With SevenNet-0 (machine-learned potential), we obtain for the Ni_Zn defect (next to 1 Pd and 2 Zn) in Ba3Pd2Zn4 (space group C2/m) (1 in every 12 substituted) a substitution energy of 0.62 eV. With DFT (PBEsol), we obtain for N substituting for O (site 1 of 4) in Nb2TiVO8 (space group Imm2) (1 in 24) a substitution energy of 2.92 eV. Calculations on Sc substituting for Sn in Cu2ZnSnS4 (space group I-42m) (1 in 5) with DFT (LDA) (remark: doubtful: it includes the strain energy of another functional's geometry) yield a substitution energy of -2.77 eV. With DFT (PBEsol), we obtain for the Co_Ni defect in HfNi2As2 (space group P-3m1) (1 in every 12 substituted) a substitution energy of 0.30 eV. With DFT (PBEsol), we obtain for the Ta_Ca defect in cubic Laves phase CaRh2 (1 in every 8 substituted) (remark: doubtful) a substitution energy of 0.56 eV. Calculations on the Pt_Zr defect in BaZrO3 (space group I4/mcm) (1 in every 8 substituted) with DFT (r2SCAN) (remark: doubtful) yield a substitution energy of 9.17 eV. With vdW-DF3-opt1, we obtain for the Ta_Y defect (16-fold site) in Y3Cu7Zn2 (space group C2/m) (1 in every 9 substituted) (remark: doubtful: it includes the strain energy of another functional's geometry) a substitution energy of 1.76 eV. Calculations on the P_N defect (next to 2 Hf and 4 Y) in Y4HfN5 (space group I4/m) (1 in every 15 substituted) with MACE-MPA-0 (machine-learned potential) yield a substitution energy of 2.10 eV.